DFT results

Crystal  Space group  System  Theory  Result  lab value
Ca2RhB  R3m, rhombohedral  -  r2SCAN+rVV10  L* 80; CIELAB a* -11; CIELAB b* 9; CIELAB chroma C* 14  -
Mg2Ir5AlP2  P4/mbm  -  r²SCAN  Ir 5d partial density of states at the Fermi level per eV per Ir atom 0.27; Al 3p partial density of states at the Fermi level per eV per Al atom 0.20; P 3p partial density of states at the Fermi level per eV per P atom 0.16  -
alpha-CaZn2(PO4)2  -  -  r2SCAN shifted to the HSE06 gap  E_onset (direct absorption, α = 1/μm) 6.81 eV; calculated absorption onset relative to the band gap 0.92 eV; E_onset (direct absorption, α = 10/μm) 7.48 eV; coefficient of direct absorption for 589 nm light 0.00 per μm; photovoltaic efficiency limit of a 0.5 μm film from direct optical transitions 0.0 %  -
Ba3Au2Zn2As4  P-3m1, trigonal  -  r2SCAN+rVV10  formation energy -0.93 eV per atom  -
MgInSnBi  P4mm  -  r2SCAN+rVV10  theoretical density 7.33 g/cm^3  -
NaNpF6  Fm-3m, cubic  -  r²SCAN  atomic volume 20.5 Å^3/atom  -
VRhGa2  Fm-3m  -  r²SCAN  dNN(Rh–Ga) 2.63 Å; dNN(V–Ga) 2.63 Å  -
MgRu6Ga5  Immm, orthorhombic  -  r²SCAN  C11 342 GPa; C12 144 GPa; C13 108 GPa; C22 280 GPa; C23 149 GPa; C33 340 GPa  -
ScNb2Pd9  I4/mmm, tetragonal  -  r²SCAN  unscreened Drude plasma energy 3.62 eV; lowest unscreened intraband plasma energy over electric-field directions 2.87 eV; lowest-energy plasmon 9.55 eV; solar absorptivity of the opaque material 43 %; visible light transmittance of a 10 nm film 13 %; energy width ΔE of the hyperbolic window 0.00 eV  -
InCSO3F3  P-1, triclinic  -  r2SCAN+rVV10  n(In 5s) per atom summed over filled states 1.9; barycentre of the filled part of the In 5s band referenced to the valence band edge Ev -0.90 eV; n(In 5p) per atom summed over filled states 0.5; barycentre of the filled part of the In 5p band referenced to the valence band edge Ev -3.94 eV; n(C 2p) per atom summed over filled states 1.5; barycentre of the filled part of the C 2p band referenced to the valence band edge Ev -9.07 eV  -
Y4InN3  P6_3/mmc, hexagonal  -  HSE06  calculated electronic band gap 0.00 eV  -
Ag2CuF4  I4/mmm, tetragonal  -  r2SCAN+U  net spin moment 0.00 μB/atom  -
ScGaO3  P6_3cm, hexagonal  -  r²SCAN  EFG tensor eigenvalue Vzz for Ga -7.49 ×10²¹ V/m²; EFG asymmetry parameter η at the Ga site 0.07; magnitude of e²qQ/h at the Ga site 31.0 MHz; highest Ga NQR frequency 15.5 MHz  -
Cd2GeSe4  I-42m, tetragonal  -  HSE06  calculated minimum direct energy gap 2.37 eV; calculated band gap in the presence of spin-orbit coupling 2.29 eV  -
Li2PbNpCl8  P-1  -  r2SCAN+rVV10 shifted to the HSE06 gap  refractive index n (λ → ∞) 1.82; ε_inf 3.30; refractive index at 589 nm 1.86; optical anisotropy Δn in the long-wavelength limit 0.084; refractive-index anisotropy at 589 nm 0.095; Abbe number (νd) 26  -
Sc2PdZn5  Cmcm, orthorhombic  -  r²SCAN  reflectance at 450 nm 50 %; reflectance at 550 nm 58 %; reflectance at 633 nm 62 %; reflectance at 650 nm 64 %  -
AgNb3Se6  P6_3/mcm, hexagonal  -  HSE06  calculated electronic band gap 0.00 eV  -
Sc2MgZr  R3m, rhombohedral  -  r²SCAN  avg. Bader vol. (Sc) 18.6 Å^3; avg. Bader vol. (Mg) 26.9 Å^3; avg. Bader vol. (Zr) 32.4 Å^3  -
Ti4TaMn5  P4/mmm, tetragonal  -  r²SCAN  dNN(Ti–Mn) 2.58 Å; dNN(Ta–Mn) 2.63 Å  -
AlSCl  Pca21  -  r2SCAN+rVV10  energy above the hull (EAH) 12 meV per atom; cohesion energy 4.22 eV per atom; theoretical density 2.21 g/cm^3  AlSCl (orthorhombic): density = 1.87 g/cm³
La2AgZn3Ga4  P-4m2  -  r²SCAN  avg. Bader vol. (La) 23.1 Å^3; avg. Bader vol. (Ag) 21.5 Å^3; avg. Bader vol. (Zn) 17.6 Å^3; avg. Bader vol. (Ga) 19.7 Å^3  -
Ti3Ir3Al2  R3m  -  r²SCAN  bulk modulus B 208 GPa  -
Ti3VFe8  R3m, rhombohedral  -  r²SCAN  atomic volume 13.1 Å^3/atom  -
PdCrF6  P-1, triclinic  -  r2SCAN+U shifted to the HSE06 gap  RI (λ = 589 nm, close to the ac-plane normal) 2.04; refractive index n at 30° from [100] (λ = 589 nm) 2.24; n at 589 nm along the indicatrix axis 31° from the crystallographic c axis 2.44  -
Sc2Ni3Al9  C2/c, monoclinic  -  r²SCAN  net spin moment 0.05 μB/atom  -
Tl3RhPa2Se6  C2/m, monoclinic  -  r2SCAN+rVV10  formation energy -1.04 eV per atom  -
IrPdSi2  Pmc2_1, orthorhombic  -  r²SCAN  DOS at the Fermi level 0.20 per eV per atom  -
RuAgP  P4/nmm, tetragonal  99Ru Mössbauer effect  r²SCAN  Ru isomer shift relative to Ru metal -0.45 mm/s; Ru quadrupole interaction eQV_zz 0.22 mm/s; EFG tensor eigenvalue Vzz for Ru 2.81 ×10²¹ V/m²; EFG asymmetry parameter η at the Ru site 0.00  -
CaTiGeO5  C2/c  -  GW (G0W0 from r2SCAN)  calculated minimum direct energy gap 5.06 eV; spectral weight of the quasiparticle peak at the VBM 0.74; quasiparticle weight at the conduction band minimum 0.75; calculated band gap in the presence of spin-orbit coupling 5.01 eV; calculated smallest direct gap including spin–orbit coupling (SOC) 5.06 eV  -
CsHgBeF6  C2  -  r²SCAN  magnitude of the spin contribution to the mercury magnetic moment in the presence of SOC 0.29 μB  -
HfRuPtZn  F-43m, cubic  -  r²SCAN  imaginary dielectric function ε2 (interband only) at 0.5 eV 56; imaginary dielectric function ε2 (interband only) at 0.75 eV 53; imaginary dielectric function ε2 (interband only) at 1 eV 43; imaginary dielectric function ε2 (interband only) at 1.25 eV 39; imaginary dielectric function ε2 (interband only) at 1.5 eV 31; imaginary dielectric function ε2 (interband only) at 2 eV 14  -
FrAsSe3  P21  -  r2SCAN+rVV10  formation energy -0.59 eV per atom  -